DFT results

| Compound | Case | Method | Remark | Work of cleaving inside the Cu, leaving its interfacial layer attached [J/m^2] |
|---|---|---|---|---|
| coincidence interface of Cu(111) with Ta-terminated WC-type TaN(0001) | 4:3 lattice match, 30° rotation, strains of -0.6% and -0.6% in TaN | r2SCAN | not checked against measurements; an idealized interface | 3.10 |